| Crystal | Symmetry | Theory | Result |
|---|---|---|---|
| Co5GaB2 | No. 140 | Meep, on r²SCAN | contrast of the mask's dense lines 97.9 %; mask's difference in best focus between two pitches 5.6 nm |
| monazite-type calcium sulphate | - | DFT-HSE06 | theoretical band gap 8.02 eV |